Calculated properties

| crystal | symmetry | case | experiment | method | remark | result |
|---|---|---|---|---|---|---|
| SnSi₄O₉ | C2, monoclinic | at 4.5 GPa | - | r²SCAN0 | - | calculated band gap 5.29 eV |
| PuCo2Si2 | Fmmm | - | - | DFT-r2SCAN | - | magnetic moment 0.02 μB/atom |
| Fe2Li6CuAg | Cm | - | - | PET-OMat-S (machine-learned potential) | - | lowest optical phonon at the zone centre (negative if imaginary) 61.60 cm⁻¹ |
| HfSn₂SSe₅ | P3m1, trigonal | uniaxial [11̄00] strain of +1.5% | - | PET-OMat-S+D3(BJ) (machine-learned potential) | - | volume 25.1 Å³/atom |
| WIrNi₂ | I4/mmm, tetragonal | - | - | DFT-r2SCAN | - | mean Fermi velocity 3.324 10⁵ m/s |
| Mn₃Ge | I4/mmm, tetragonal | - | ordered moment 3.4 μB (D0_22, for Mn, 298 K, composition Mn3.4Ge, site I) | LDA (VWN) | - | density of states within about 0.2 eV of the Fermi level 0.739 states/eV per atom; mean Fermi velocity 2.419 10⁵ m/s; spin polarisation near the Fermi level -42.04 %; largest spin moment on one atom 2.397 μB |
| BaCaCuZn₄Ge₃ | P4̄m2, tetragonal | under biaxial strain of -1.5% in the (001) plane | - | DFT-HSE06 | - | calculated band gap 0.00 eV |
| FePt₄PdP | P4/mmm, tetragonal | - | - | DFT-PBEsol | - | formation energy -0.33 eV/atom |
| LuTiZr₆ | P6̄m2, hexagonal | - | - | DFT-HSE06 | - | calculated band gap 0.00 eV |
| Pb6CdS7 | I4/mmm | -0.5% biaxial strain in the (001) plane | - | DFT-r2SCAN | - | energy relative to the unstrained cell 0.656 meV/atom; mean in-plane stress, positive in tension -0.717 GPa |
| Sr₃Cd₂P₄ | C2/m, monoclinic | - | - | DFT (LDA) | doubtful: it includes the strain energy of another functional's geometry | formation energy -0.85 eV/atom |
| Hf₄AuCu₂Ga | R3̄m, rhombohedral | - | - | DFT-HSE06 | - | density of states within about 0.2 eV of the Fermi level 0.615 states/eV per atom; shear modulus (Hill average) 40.82 GPa; Young's modulus (Hill average) 111.3 GPa; elastic constant C11 202.3 GPa; elastic constant C12 113.9 GPa; elastic constant C13 93.77 GPa |
| MoPF₆ | R3̄, rhombohedral | - | - | r²SCAN50 | - | magnetic moment 0.38 μB/atom |
| Hf₃ZrO₈ | P4̄m2, tetragonal | under biaxial strain of -3% in the (110) plane | - | HSE06@PBE | - | calculated smallest direct gap 6.161 eV |
| V₅Cr₃ | P4/mmm, tetragonal | - | - | DFT-r2SCAN | - | density of states within about 0.2 eV of the Fermi level 1.153 states/eV per atom |
| Mo₃S₄Se₂ | Cm, monoclinic | at 4 GPa | - | HSE06+D3 | - | calculated smallest direct gap 1.631 eV |